gaseous ScCl2(SMe)⁺, doublet, cation of: dichloro(methanethiolato)scandium
functional: ωB97X-D3(BJ)
Sc-Cl distance (center to ligand): 2.215 Å
Sc-S distance: 2.574 Å
Cl-Sc-Cl angle: 120 degrees
smallest Cl-Sc-S angle: 100 degrees
largest Cl-Sc-S angle: 101 degrees

gaseous ScCl⁺, doublet, cation of: scandium monochloride
functional: ωB97X-D3(BJ)
Sc-Cl distance: 2.222 Å

reactant complex of the gas-phase ligand exchange ScCp2Cl + AlH3 → ScHCp2 + AlH2Cl, singlet
functional: ωB97X-D3(BJ)
Sc-Cl distance (bond that the reaction breaks): 2.36 Å
Sc-Cl Mayer bond order (bond that the reaction breaks): 1.04
Al-H distance (bond that the reaction breaks): 1.64 Å
Al-H Mayer bond order (bond that the reaction breaks): 0.59
Sc-H distance (bond that the reaction forms): 1.96 Å
Sc-H Mayer bond order (bond that the reaction forms): 0.36

ligand-exchange channel of the gas-phase ScCl₃ + SiH₃N(CH₃)₂ reaction leading to Sc(N(CH₃)₂)Cl₂ + SiH₃Cl
functional: ωB97X-D3(BJ)
Sc-Cl distance (reacting bond in the first reactant): 2.27 Å
Sc-Cl Mayer bond order (reacting bond in the first reactant): 1.09
Hirshfeld charge on the Sc in the first reactant: 0.70 e
Si-N distance (reacting bond in the second reactant): 1.72 Å
Si-N Mayer bond order (reacting bond in the second reactant): 1.11
Hirshfeld charge on the Si in the second reactant: 0.34 e

gaseous ScCl3(OMe2)
functional: PBE0-D3(BJ)
Sc-Cl distance (centre to ligand): 2.299 Å
Sc-O distance (centre to ligand): 2.130 Å
intrinsic atomic orbital charge on the central Sc: 1.25 e
Bader charge on the central Sc: 2.02 e

formation of Sc(SiClF₂)Cl₂ from ScCl₃ and SiF₂ via gas-phase insertion
functional: ωB97X-D3(BJ)
remark: the bond is only partly broken in the product
Sc-Cl distance (broken bond, in the product): 2.45 Å
Sc-Cl Mayer bond order (broken bond, in the product): 0.62
Sc-Si distance (new bond in the product): 2.63 Å
Sc-Si Mayer bond order (new bond in the product): 0.74
Si-Cl distance (new bond in the product): 2.35 Å
Si-Cl Mayer bond order (new bond in the product): 0.62